Calculated properties

Q: What does r²SCAN+rVV10//rev-vdW-DF2 give for the reaction MoH2(EtCp)2* + O* → MoH2(cyclo[C(CH2CH2)CHCHCHCH])(EtCp)* + OH* on Mo(110) (remark: the same calculation in rev-vdW-DF2 missed its lab check)?
A: The activation barrier from the separately adsorbed reactants is 2.36 eV.

Task: estimate the optB88-vdW//rev-vdW-DF2 result for the reaction Ru(C2H5)Cp(CO)2* + O* → Ru(cyclo[CCHCHCHCH])(C2H5)(CO)2* + OH* on Ru(0001) precovered with 7.5 O per nm² (1.59 nm² cell) (remark: the same calculation in rev-vdW-DF2 missed its lab check on clean surfaces' barriers; an adsorbed state may be short-lived; a lower minimum lies just before the saddle).
Answer: activation barrier from the separately adsorbed reactants 0.53 eV